Simulation summary

amorphous SiO₂ with 4.1 OH/nm², reaction O-H* + Si2H6 → O-SiH2(SiH3)* + H2, 1.45 nm² supercell, gas pressure 10 Pa | transition-state theory on HSE06-D3(BJ)//r²SCAN+rVV10 (remark: not checked against measurements; one patch of a glass that a learned potential made; the slab has a lower form) | log10 k in s⁻¹ for the product desorption step at 250 °C: 12.3